According to HISS, a Mg–Ti defect pair (Mg$_{Hf}$–Ti$_{Hf}$) in baddeleyite-type HfO$_2$ (spin magnetic moments of 1 and 0 μB in charge states -1 and -2, respectively) (remark: one charge is never the lowest (negative U); the host also self-traps holes; such values missed their lab check) has a photon energy of vertical emission on hole capture at charge -2, if radiative of 0.15 eV and a vertical optical transition energy for hole ionization at q = -1 of 3.18 eV. At the r2SCAN meta-GGA level, Pd on Al's site in wurtzite AlN (P63mc) (net spin 1 μB at charge +2 and 2 μB at charge +1) (remark: one charge would lose its carrier to a band; such energies were too low in their lab check) shows a vertical transition energy for radiative electron capture, initial charge state +2 of 4.50 eV and a vertical optical transition energy for hole ionization at q = +2 of 0.40 eV. At the r2SCAN meta-GGA level, a Fe–vacancy defect pair (Fe$_{Ga}$–V$_{Ga}$) in wurtzite GaN (#186) (N↑ − N↓ equivalent to 6 μB at q = -2 and 5 μB at q = -3, higher-lying local minimum at q = -3) (remark: the spin is unsure; a lower electronic state was found; such energies were too low in their lab check) shows a vertical transition energy for radiative electron capture, initial charge state -2 of 0.13 eV, a vertical defect-to-conduction-band transition energy, initial charge -3 of 0.98 eV, a photon energy of vertical emission on hole capture at charge -3, if radiative of 1.39 eV and a vertical optical transition energy for hole ionization at q = -2 of 2.23 eV. At the r2SCAN meta-GGA level, antisite P on the In sublattice in zinc-blende InP (#216) (spin magnetic moments of 0 and 1 μB in charge states +2 and +1, respectively) (remark: such energies were too low in their lab check) shows a vertical transition energy for radiative electron capture, initial charge state +2 of 0.10 eV, a vertical defect-to-conduction-band transition energy, initial charge +1 of 0.77 eV, a photon energy of vertical emission on hole capture at charge +1, if radiative of 0.26 eV and a vertical optical transition energy for hole ionization at q = +2 of 0.93 eV. According to DD-r2SCAN, a C–vacancy defect pair (C$_{O}$–V$_{O}$) in α-Al$_2$O$_3$ (N↑ − N↓ equivalent to 1 μB at q = +1 and 0 μB at q = 0, higher-lying local minimum at q = +1) (remark: such values missed their lab check) has a vertical transition energy for radiative electron capture, initial charge state +1 of 3.63 eV, a vertical defect-to-conduction-band transition energy, initial charge 0 of 6.29 eV, a photon energy of vertical emission on hole capture at charge 0, if radiative of 3.86 eV and a vertical optical transition energy for hole ionization at q = +1 of 6.52 eV. At the HISS level, a substitutional Au atom in cubic diamond (C) (spin magnetic moments of 2 and 1 μB in charge states -1 and -2, respectively) (remark: such values missed their lab check) shows a vertical transition energy for radiative electron capture, initial charge state -1 of 0.79 eV, a vertical defect-to-conduction-band transition energy, initial charge -2 of 1.13 eV, a photon energy of vertical emission on hole capture at charge -2, if radiative of 4.89 eV and a vertical optical transition energy for hole ionization at q = -1 of 5.23 eV. At the HSE06 hybrid DFT level, a N atom occupying an O lattice site in zircon-type HfSiO$_4$ (spin magnetic moments of 1 and 0 μB in charge states 0 and -1, respectively) (remark: such energies were too low in their lab check) shows a vertical transition energy for radiative electron capture, initial charge state 0 of 3.38 eV, a vertical defect-to-conduction-band transition energy, initial charge -1 of 5.89 eV, a photon energy of vertical emission on hole capture at charge -1, if radiative of 1.36 eV and a vertical optical transition energy for hole ionization at q = 0 of 3.87 eV. At the DD-r2SCAN level, a native O interstitial in cubic Y$_2$O$_3$ (spin magnetic moments of 1 and 0 μB in charge states +1 and 0, respectively) (remark: such values missed their lab check) shows a vertical transition energy for radiative electron capture, initial charge state +1 of 3.69 eV. At the DD-r2SCAN level, As on Si's site next to interstitial Si in diamond cubic Si (Fd-3m) (net spin 1 μB at charge 0 and 0 μB at charge -1) (remark: it has rearranged away from the named sites; such values missed their lab check) shows a vertical transition energy for radiative electron capture, initial charge state 0 of 0.27 eV, a vertical defect-to-conduction-band transition energy, initial charge -1 of 0.51 eV, a photon energy of vertical emission on hole capture at charge -1, if radiative of 0.64 eV and a vertical optical transition energy for hole ionization at q = 0 of 0.88 eV. According to DD-r2SCAN, a Mo atom occupying a Si lattice site in 3C-SiC (spin magnetic moments of 0 and 1 μB in charge states +2 and +1, respectively) (remark: such values missed their lab check) has a vertical transition energy for radiative electron capture, initial charge state +2 of 1.54 eV, a vertical defect-to-conduction-band transition energy, initial charge +1 of 2.21 eV, a photon energy of vertical emission on hole capture at charge +1, if radiative of 0.39 eV and a vertical optical transition energy for hole ionization at q = +2 of 1.06 eV. According to r2SCAN meta-GGA, a F atom occupying an O lattice site in A-La$_2$O$_3$ (6-fold La-coordinated O site, mean distance 2.73 Å, total magnetic moment 1 μB for q = 0 and 0 μB for q = -1, metastable configuration for q = -1) (remark: one charge would lose its carrier to a band; the host also self-traps holes; such energies were too low in their lab check) has a photon energy of vertical emission on hole capture at charge -1, if radiative of 3.73 eV. According to DD-r2SCAN, Ti on Mg's site in MgO (Fm-3m) (net spin 0 μB at charge +2 and 1 μB at charge +1) (remark: such values missed their lab check) has a vertical transition energy for radiative electron capture, initial charge state +2 of 3.40 eV, a vertical defect-to-conduction-band transition energy, initial charge +1 of 6.19 eV, a photon energy of vertical emission on hole capture at charge +1, if radiative of 2.43 eV and a vertical optical transition energy for hole ionization at q = +2 of 5.23 eV.